planar-constrained layered hexagonal phase of AlN with boron occupying entire c-axis columns at a cation fraction of 16.7%, fully relaxed Al<sub>40</sub>B<sub>8</sub>N<sub>48</sub> supercell
functional: r2SCAN+rVV10
remark: not checked against measurements
lattice constant a: 3.142 Å
lattice constant c: 4.292 Å

chemically disordered fcc Cu<sub>0.5</sub>Au<sub>0.5</sub>
functional: DFT-r2SCAN
lattice constant a: 3.889 Å
mean Au-Au bond length: 2.845 Å
mean Au-Cu bond length: 2.740 Å
mean Cu-Cu bond length: 2.690 Å

wurtzite ZnO with a Mg cation site fraction of 50% and every dopant column along c fully occupied, fully relaxed Zn<sub>24</sub>Mg<sub>24</sub>O<sub>48</sub> supercell
functional: DFT (LDA)
remark: not checked against measurements
lattice constant a: 3.216 Å
lattice constant c: 5.093 Å

polar orthorhombic (Pca21) HfO2 with Ba on 3.12% of the cation sites and compensating vacancies on 1.56% of the O sites, (001) film at -2% biaxial strain, one quasi-random Hf31BaO63 cell
functional: DFT-PBEsol
remark: not checked against measurements
lattice constant a: 5.144 Å
lattice constant b: 4.920 Å
lattice constant c: 5.138 Å

the 180° domain wall on (11-20) in wurtzite Al0.833B0.167N, the armchair inversion boundary, one random arrangement of 240 sites
functional: r2SCAN+rVV10
lattice constant a (of a single domain): 3.027 Å
lattice constant c (of a single domain): 4.836 Å

wurtzite AlN with Y on 8.33% of the cation sites, with the dopants filling whole columns along c, stress-free, Al44Y4N48 cell
functional: DFT-HSE06
remark: not checked against measurements
lattice constant a: 3.163 Å
lattice constant c: 5.021 Å

polar Pca2₁ phase of Hf<sub>0.5</sub>Zr<sub>0.5</sub>O<sub>2</sub> with 6.25 cat.% Gd and compensating vacancies on 1.56% of O sites, (001) epitaxial film, -2% biaxial strain, alloy modeled by one Hf<sub>15</sub>Zr<sub>15</sub>Gd<sub>2</sub>O<sub>63</sub> SQS
functional: r2SCAN+rVV10
remark: not checked against measurements
lattice constant a: 5.163 Å
lattice constant b: 4.957 Å
lattice constant c: 5.165 Å

perovskite SrTiO<sub>3</sub> supercell of 4 formula units with 1 Ti replaced by Sc and 1 H added interstitially, most favorable arrangement found, cell and ions relaxed, space group P1, referred to pseudo-cubic axes a ≤ b ≤ c
functional: DFT-PBEsol
remark: not checked against measurements
lattice constant a: 3.849 Å
lattice constant b: 3.929 Å
lattice constant c: 4.057 Å
volume per formula unit: 61.33 Å³
mean bond angle at the anions that join octahedra: 166.2 degrees
largest deviation of a cell angle from 90°: 0.2 degrees

wurtzite Al<sub>0.75</sub>Sc<sub>0.25</sub>N with 8.33% In on the cation sublattice, fully relaxed Al<sub>32</sub>Sc<sub>12</sub>In<sub>4</sub>N<sub>48</sub> supercell, one special quasi-random structure
functional: DFT-PBEsol
remark: not checked against measurements
lattice constant a: 3.254 Å
lattice constant c: 5.075 Å

Mg-doped wurtzite Al<sub>0.75</sub>Sc<sub>0.25</sub>N with 6.25% cation substitution and compensating N vacancies on 2.08% of N sites, fully relaxed Al<sub>33</sub>Sc<sub>12</sub>Mg<sub>3</sub>N<sub>47</sub> supercell, one special quasi-random structure
functional: r2SCAN+rVV10
remark: not checked against measurements
lattice constant a: 3.247 Å
lattice constant c: 4.991 Å

Zn-Mo co-doped wurtzite AlN with 6.25% Zn and 2.08% Mo on the cation sites, fully relaxed Al<sub>44</sub>Zn<sub>3</sub>MoN<sub>48</sub> supercell, one special quasi-random structure
functional: DFT-r2SCAN
remark: not checked against measurements
lattice constant a: 3.126 Å
lattice constant c: 4.999 Å

fluorite-type platinum dialuminide (Fm-3m)
functional: RPBE
lattice constant a: 5.981 Å
measured: a = 5.91 Å (fluorite, 298 K)

layered hexagonal (held flat) AlN with La on 16.7% of the cation sites, clamped to the wurtzite phase's (0001) plane at -2% biaxial strain, one quasi-random Al40La8N48 cell
functional: DFT-r2SCAN
remark: not checked against measurements
lattice constant a: 3.186 Å
lattice constant c: 5.729 Å

wurtzite GaN with Ca on 8.33% of the cation sites and Ta on 4.17% of the cation sites, stress-free, one quasi-random Ga42Ca4Ta2N48 cell
functional: DFT-r2SCAN
remark: not checked against measurements
lattice constant a: 3.247 Å
lattice constant c: 5.233 Å

Zn-Ti co-doped wurtzite Al<sub>0.67</sub>Sc<sub>0.33</sub>N with 4.17% Zn and 4.17% Ti on the cation sites, fully relaxed Al<sub>28</sub>Sc<sub>16</sub>Ti<sub>2</sub>Zn<sub>2</sub>N<sub>48</sub> supercell, one special quasi-random structure
functional: DFT-PBEsol
remark: not checked against measurements
lattice constant a: 3.286 Å
lattice constant c: 4.967 Å

carbon-doped HfO<sub>2</sub> in the polar Pca2_1 phase, C on 6.25% of cation sites, fully relaxed Hf<sub>30</sub>C<sub>2</sub>O<sub>64</sub> supercell, one special quasi-random structure
functional: DFT (LDA)
remark: not checked against measurements
lattice constant a: 5.174 Å
lattice constant b: 4.988 Å
lattice constant c: 4.999 Å

rutile TiO2 with 2 Y for Ti and 1 O vacancy in 8 formula units, lowest arrangement found, (101) film clamped to the lattice of MoO2, space group P1, the ideal rutile cell's axes
functional: r2SCAN+rVV10
remark: not checked against measurements
lattice constant a: 4.668 Å
lattice constant b: 4.857 Å
lattice constant c: 3.133 Å
volume per formula unit: 35.29 Å³
largest deviation of a cell angle from 90°: 6.4 degrees

rock salt AlN with Lu on 25% of the cation sites, stress-free, one quasi-random Al36Lu12N48 cell
functional: DFT-PBEsol
remark: not checked against measurements
lattice constant a: 4.260 Å

wurtzite GaN with Zn on 25% of the cation sites and Nb on 12.5% of the cation sites, stress-free, one quasi-random Ga30Zn12Nb6N48 cell
functional: DFT-PBEsol
remark: not checked against measurements
lattice constant a: 3.234 Å
lattice constant c: 5.222 Å

rock salt AlN with Lu on 16.7% of the cation sites, stress-free, one quasi-random Al40Lu8N48 cell
functional: DFT-PBEsol
remark: not checked against measurements
lattice constant a: 4.193 Å

Be-doped anatase TiO<sub>2</sub> with 1 Be on the Ti sublattice and 2 H at interstitial sites per 8 f.u., most favorable arrangement found, P1 symmetry, no external stress, a ≤ b in the ideal anatase frame
functional: r2SCAN+rVV10
remark: not checked against measurements
lattice constant a: 3.659 Å
lattice constant b: 3.825 Å
lattice constant c: 9.622 Å
volume per formula unit: 33.65 Å³
largest deviation of a cell angle from 90°: 1.8 degrees

zincblende Al<sub>0.75</sub>Sc<sub>0.25</sub>N with 18.8% Zr and 6.25% charge-compensating vacancies on the cation sublattice, fully relaxed Al<sub>24</sub>Sc<sub>12</sub>Zr<sub>9</sub>N<sub>48</sub> supercell, one special quasi-random structure
functional: r2SCAN+rVV10
remark: not checked against measurements
lattice constant a: 4.609 Å

titanium-doped ZrO<sub>2</sub> in the polar Pca2_1 phase, Ti on 6.25% of cation sites, (111) epitaxial film, +1% biaxial strain, alloy modeled by one Zr<sub>30</sub>Ti<sub>2</sub>O<sub>64</sub> SQS
functional: DFT-PBEsol
remark: not checked against measurements
lattice constant a: 5.282 Å
lattice constant b: 5.046 Å
lattice constant c: 5.067 Å

(Al, F) co-doped rutile TiO<sub>2</sub> with 1 Al replacing Ti and 1 F replacing O in 8 formula units, most energetically favorable configuration examined, (001) film with -2% biaxial misfit strain, symmetry Cm, ideal rutile parent-cell axes a ≤ b
functional: DFT-PBEsol
remark: not checked against measurements
lattice constant a: 4.491 Å
lattice constant b: 4.491 Å
lattice constant c: 2.976 Å
volume per formula unit: 30.01 Å³
largest deviation of a cell angle from 90°: 1.0 degrees

wurtzite-phase GaN in which arsenic occupies 2.08% of the anion positions, fully relaxed Ga<sub>48</sub>N<sub>47</sub>As supercell
functional: DFT-PBEsol
remark: not checked against measurements
lattice constant a: 3.199 Å
lattice constant c: 5.214 Å

wurtzite Al0.67Sc0.33N with O on 12.5% of the anion sites and compensating vacancies on 4.17% of the cation sites, stress-free, one quasi-random Al30Sc16N42O6 cell
functional: DFT-HSE06
remark: not checked against measurements
lattice constant a: 3.273 Å
lattice constant c: 4.962 Å

rock-salt hafnium mononitride (Fm-3m)
functional: DFT-PBEsol
lattice constant a: 4.502 Å
measured: a = 4.518 Å (fcc)

cation–anion codoped Pca2₁ Hf<sub>0.5</sub>Zr<sub>0.5</sub>O<sub>2</sub> (Ga on 3.12% of cation sites, F on 1.56% of anion sites), fully relaxed Zr<sub>16</sub>Hf<sub>15</sub>GaO<sub>63</sub>F supercell, one special quasi-random structure
functional: DFT-PBEsol
remark: not checked against measurements
lattice constant a: 5.246 Å
lattice constant b: 5.030 Å
lattice constant c: 5.054 Å

wurtzite Ga<sub>0.75</sub>Sc<sub>0.25</sub>N with 4.17% Y on the cation sublattice, fully relaxed Ga<sub>34</sub>Sc<sub>12</sub>Y<sub>2</sub>N<sub>48</sub> supercell, one special quasi-random structure
functional: DFT-HSE06
remark: not checked against measurements
lattice constant a: 3.301 Å
lattice constant c: 5.211 Å

polar Pca2₁ phase of Hf<sub>0.5</sub>Zr<sub>0.5</sub>O<sub>2</sub> with 9.38 cat.% Ca and compensating vacancies on 4.69% of O sites, fully relaxed Zr<sub>15</sub>Hf<sub>14</sub>Ca<sub>3</sub>O<sub>61</sub> supercell, one special quasi-random structure
functional: r2SCAN+rVV10
remark: not checked against measurements; a more distorted form of the stress-free polar phase is lower
lattice constant a: 5.242 Å
lattice constant b: 5.067 Å
lattice constant c: 5.134 Å

sphalerite-structure AlN:(Zn,W) with 6.25 at.% Zn and 2.08 at.% W relative to all cations, fully relaxed Al<sub>44</sub>Zn<sub>3</sub>WN<sub>48</sub> supercell, one special quasi-random structure
functional: DFT (LDA)
remark: not checked against measurements
lattice constant a: 4.362 Å

δ-yttrium(II) hydride
functional: DFT-PBEsol
lattice constant a: 5.153 Å
measured: a = 5.203 Å (powder, minor phase in hydrogen-cycled Mg-Ni-Cu-Y alloy, XRD full-pattern fit)